First-principles data

formula	system	theory	remark	result
clean alpha-Al2O3 (1-102)	ordered monolayer of the thiol C12H26S (R-SH → RS* + H*, R = dodecyl, H* on a surface anion), Γ = 2.74 molecules nm⁻², 2/cell	r2SCAN+rVV10 on rev-vdW-DF2 geometries	this kind of calculation missed its lab check; such changes were mostly too negative	work function change upon coating (vacuum level shift, no band bending) 0.24 eV
bare Ag(111) substrate	ordered monolayer of the phosphonic acid C11H25O3P (R-PO(OH)2 → RPO3H* + ½ H2, R = undecyl), Γ = 3.47 molecules nm⁻², 1/cell	BEEF-vdW on rev-vdW-DF2 geometries	this kind of calculation missed its lab check; such changes were mostly too negative	Φ_coated − Φ_uncoated -0.33 eV
bare Rh(111)	ordered monolayer of the phosphonic acid C8H19O3P (R-PO(OH)2 → RPO3* + H2, R = octyl), 4.02 molecules per nm², 1 per cell	r2SCAN+rVV10 on rev-vdW-DF2 geometries	this kind of calculation missed its lab check; such changes were mostly too negative	Φ_coated − Φ_uncoated -0.87 eV